Simulation summary

Task: estimate the HSE06 result for the Ag_Cu defect in stannite copper cobalt germanium sulfide (1 in 8) (remark: not the ground state).
Answer: calculated widest band gap in the vicinity of the Fermi level 1.579 eV, calculated HOMO-LUMO gap 1.579 eV, total spin moment m_s of the cell 12 μ_B and maximum site-projected spin moment 2.573 μ_B

Q: What does PET-MAD-S 1.6 (machine-learned potential) give for La6Ag2Zn (P-3m1)?
A: The elastic stiffness coefficient c44 is 7.68 GPa, the Voigt-Reuss-Hill Poisson ratio ν_VRH is 0.418, the longitudinal sound speed in the polycrystalline material is 2.558 km/s, the transverse sound velocity v_t of the polycrystalline aggregate is 0.961 km/s and the θ_D from the mean sound velocity is 104.8 K.

Task: estimate the PBEsol result for the neutral V_Zr defect (site 1 of 2) in Zr3N2 (Immm, no. 71) (35-atom cell).
Answer: N(E) within ~0.4 eV of E_F 0.466 states/eV per atom

Task: estimate the MACE-MPA-0+D3(BJ) (machine-learned potential) result for the neutral Ag_i defect in KAgZrF6 (P312, no. 149) (27-atom cell, from the pure elements).
Answer: formation enthalpy 1.8 eV

Q: What does r2SCAN give for Cd3Zn5O8 (Pm, no. 6)?
A: The density is 6.108 g/cc, the ⟨d_NN⟩ is 2.001 Å, the cell parameter a is 5.798 Å, the b-axis lattice constant is 3.333 Å, the c-axis lattice parameter is 11.31 Å and the lattice parameter β (conventional cell) is 99.96 deg.

Q: What does LDA give for the (100) surface of Ni4Zn3Ge (I4/mmm) (3.8 Å film)?
A: The work function is 4.4 eV.

Q: What does r2SCAN give for the neutral V_F defect in Rb2ReFCl5 (I4mm, no. 107) (36-atom cell, from the pure elements)?
A: The formation enthalpy is 4.6 eV.

Task: estimate the MACE-MPA-0 (machine-learned potential) result for the (100) surface of MnZn2N3 (Cmc21, no. 36) (9.4 Å film) (remark: not the ground state).
Answer: specific surface energy 0.8 J/m^2